Simulation summary

reaction 2/3 Ru3(CO)12(g) + Si3H8(g) → Ru2Si3(s) + 8 CO(g) + 4 H2(g)
functional: rev-vdW-DF2
remark: this method missed its lab check, putting depositions too far uphill
electronic reaction energy ΔE_r: 2.63 eV
free energy of reaction, ΔG_r, at 200 °C and a partial pressure of 1 bar for each gas: -4.39 eV
free energy of reaction, ΔG_r, at 300 °C and a partial pressure of 1 bar for each gas: -5.72 eV
free energy of reaction, ΔG_r, at 400 °C and a partial pressure of 1 bar for each gas: -7.03 eV

SiCl4 adsorbate on the silicon-terminated (112) face of tetragonal-phase MoSi2
functional: optB88-vdW//rev-vdW-DF2
remark: the same calculation in rev-vdW-DF2 missed its lab check
E_ad (negative = bound): -0.52 eV
formation energy referenced to gas-phase HCl, SiH4 and H2: -3.77 eV

α-AlF3 (01-12) surface with one additional AlF3 unit on it, reaction Al* + F* + SiH4(g) → AlH* + SiH3F(g) at the added Al atom (originally bonded to 5 F), 1.92 nm² surface cell
functional: ωB97M-V//r2SCAN+rVV10
remark: not checked against measurements
reaction energy ΔE for taking up the ligand: 0.52 eV

interstitial O in amorphous In-Ga-Zn oxide (In:Ga:Zn = 3:2:1), at a site where it rests at charge 0 as a peroxide ion, with O bonded to In at 2.11 Å, In at 2.34 Å, In at 2.56 Å, and O bonded to In at 2.17 Å, In at 2.26 Å, In at 2.31 Å, Fermi level at the conduction band minimum, against ½O2
functional: DD-PBE0
remark: a learned potential made the glass; not checked against measurements, and a related check on crystals missed; one site in one model; includes a lasting rearrangement of the glass
charged-state formation energy (q = -2): -1.58 eV

subsurface interstitial P under the Ni-terminated δ-Ni2Si(100) surface, axes b < a < c, 1.9 P atoms/nm², most stable site up to 2.15 Å deep
functional: RPBE on rescaled rev-vdW-DF2 geometries
remark: the same calculation in rev-vdW-DF2 missed its lab check on pure metals; the clean slab may be magnetic; a host atom moved far off its site
absorption energy of P relative to PH3(g) − 3/2 H2(g) (negative = exothermic): 0.10 eV

cubic calcium difluoride, O_i, chemical potentials referenced to the elemental phases
functional: DFT-HSE06
remark: a lower state may be missing; not checked against measurements
E_f(q = +2, E_F = E_VBM): 1.31 eV
E_f(q = +1, E_F = E_VBM): 1.94 eV
E_f(q = 0, E_F = E_VBM): 3.62 eV

H at the Σ11 (113)[1-10] symmetric tilt grain boundary in fcc Ir, interstitial, 2.72 solute atoms per nm²
functional: DFT-r2SCAN
minimum H-Ir internuclear distance: 1.76 Å
q_Bader(H solute): -0.08 e
solute-induced expansion normal to the boundary (relative to the clean boundary): 0.05 Å

low quartz (silicon(IV) oxide), Gd_Si, chemical potentials referenced to the elemental phases
functional: r2SCAN with HSE06 band edges
remark: not converged with the cell's size; the guest's 4f shell is frozen; not checked against measurements
ΔH_f (E_F = E_VBM + E_g/2): 1.27 eV
thermodynamically stable charge state at E_F = E_VBM + E_g/2: -1 e

silicon-doped ZrO2, monoclinic P21/c polymorph, 6.25% cation-site doping, film constrained in plane to the (111) net of the polar phase, biaxially strained by 0%, own lowest-energy orientation, alloy modeled by one Zr30Si2O64 SQS
functional: DFT-PBEsol
remark: not checked against measurements; the monoclinic phase is strongly distorted
minimum pseudocubic lattice parameter: 5.051 Å
intermediate pseudocubic lattice parameter: 5.174 Å
longest edge of the pseudocubic cell: 5.400 Å

reaction Ti(CH3CH(CH3)O)(NH)* → Ti(CH3CH(CH3)O)* + NH* on N/Ti-terminated TiN(100)
functional: rev-vdW-DF2
remark: this method missed its lab check
E_TS − E_IS, with the adsorbed reactant as initial state: 2.85 eV

gas-phase dissociative ionization e⁻ + B(vinyl)Cl2 → BCl2⁺ + C2H3 + 2 e⁻
functional: PBE0-D3(BJ)//ωB97X-D3(BJ)
remark: not checked against measurements
thermochemical reaction threshold ΔE(0 K): 12.30 eV

beta-platinous iodide (P21/c, #14)
functional: r2SCAN+rVV10//rev-vdW-DF2
remark: not checked against measurements
harmonic-phonon reaction enthalpy for formation from solid Pt and I2 gas (298 K, 1 bar): -0.426 eV/atom

titanium (P63/mmc, #194), embedded four-layer slab with cubic stacking on (0001), for the pair of bounding faces
functional: LDA on r2SCAN geometries
remark: not checked against measurements
planar fault energy: 562 mJ/m²

amorphous InGaZnO4 cooled from the melt at 270 K/ps, In atom (bonded to 5 O; 3.64 Å from the defect) at an O vacancy holding one H (charge +1; as H on metal; the missing O was bonded to 1 In, 1 Ga and 2 Zn; nearest metals Ga at 1.9 Å, In at 2.2 Å, Zn at 2.3 Å, Zn at 2.5 Å and Zn at 3.6 Å)
functional: DFT-r2SCAN
remark: not checked against measurements; a learned potential made the glass; includes a lasting rearrangement of the glass; without the cell's charged background, about 0.2 eV higher per unit of positive charge; with the core hole its sign may differ
In 1s binding energy shift in the initial-state approximation, relative to the In mean in the pristine film: 0.15 eV
defect-induced initial-state shift in the In 1s binding energy of the same atom: 0.09 eV

gaseous AcOEt⁻, doublet, in loosely held pieces, anion of: ethyl acetate
functional: ωB97X-D3(BJ)
remark: the ion is at best metastable
least positive Hirshfeld charge at a single O center: -0.43 e
highest q_Hirshfeld among the O atoms: -0.42 e
integrated spin density on each O atom (Hirshfeld partitioning): 0.00

Nb (Im-3m), free-standing 0.23 nm thick (110) film, 1 atomic layer, 300 K, current along [1-1-1]
functional: PBEsol + non-self-consistent spin-orbit coupling on rescaled r2SCAN geometries
remark: not checked against measurements
width-normalized ballistic conductance: 7.29 G₀/nm
specific ballistic conductance G_b/A: 2.43 ×10¹⁵ S/m²
ballistic conductance per unit area relative to bulk: 1.27
conductivity ratio σ/σ_bulk assuming equal, constant relaxation times: 1.30